[DFT-r2SCAN] ordered Li₂MgSnSe₀.₅S₃.₅ in P1, #1: CBM effective mass = 0.47 m_0
[DFT-PBEsol] Li2BaCd2Ge2 in R-3m: ΔEf = -0.43 eV per atom
[PBEsol+SOC] C2A (Ca₂Al₂O₅) in Ima2, #46, rhodium substituting for calcium, site fraction 1/8: total spin moment ms of the cell = 0.991 Bohr magnetons, highest spin magnetic moment among all atomic sites = 0.745 Bohr magnetons, maximum absolute m_orb over all atomic sites = 0.039 Bohr magnetons
[DFT-HSE06] RbLi2YCl6 in R-3, (11-20) surface, 9.7 Å film: IP = 8.15 eV
[DFT-r2SCAN] In₃Rh₂Sc₃ in P6̄2m, #189, ruthenium substituting for rhodium, site fraction 1/6: substitution energy E_sub = 1.11 eV
[DFT-HSE06] anti-ThCr2Si2-type BiLa₂O₂, boron substituting for oxygen, site fraction 1/10: near-Fermi-level density of states (DOS, window half-width ≈ 0.4 eV) = 0.150 states/eV per atom
[r2SCAN+rVV10] In₃PAs₂ in Pm, #6, iron substituting for indium (site 3 of 6), 8.33% Fe doping: total spin moment ms of the cell = 5 Bohr magnetons, highest spin magnetic moment among all atomic sites = 3.634 Bohr magnetons
[r2SCAN+D3(BJ)] PbMgBr₄ in P2/m, #10, antimony substituting for lead, site fraction 1/4: substitution energy E_sub = 2.57 eV